{"formula": "non-crystalline InGaZnO4", "case": "Ga atom (bonded to 5 O; 2.54 Å from the defect) at an O vacancy holding two H (charge +2; as one H on metal and a hydroxyl; the missing O was bonded to 3 In and 1 Zn; nearest metals In at 2.0 Å, In at 2.3 Å, In at 2.4 Å, Zn at 2.4 Å and Zn at 3.0 Å)", "xc": "r2SCAN", "remark": "not checked against measurements; a learned potential made the glass; without the cell's charged background, about 0.2 eV higher per unit of positive charge; with the core hole its sign may differ", "initial-state Ga 1s binding-energy shift (relative to its element's mean in the defect-free film) [eV]": 0.27, "initial-state Ga 1s binding-energy shift (relative to the same atom without the defect) [eV]": 0.36}